Computed values

* gaseous CuCp(NCMe), NCMe: acetonitrile: PBE0-D3(BJ) shortest Cu-C bond in the coordination sphere of the central atom 2.195 Å, longest Cu–C distance from central atom to ligand 2.198 Å, Cu-L bond length (L bound through N) 1.807 Å, q_IAO of the central Cu 0.84 e, QTAIM charge on the central Cu 0.61 e
* gaseous Cu(vtms), name: (vinyltrimethylsilane)copper: ωB97X-D3(BJ) distance from the Cu centre to the nearest ligand C atom 2.371 Å, longest center-to-ligand Cu–C distance 2.384 Å
* gaseous CuCp(SMe2)⁻, doublet, in loosely held pieces, anion of: (cyclopentadienyl)(dimethyl sulfide)copper: ωB97X-D3(BJ) shortest d(Cu–C) 2.130 Å, Cu–S separation 2.176 Å
* gaseous CuCp(C2H4): PBE0-D3(BJ) shortest Cu-C bond in the coordination sphere of the central atom 1.980 Å, longest Cu–C distance from central atom to ligand 2.196 Å, q_IAO of the central Cu 0.97 e, QTAIM charge on the central Cu 0.57 e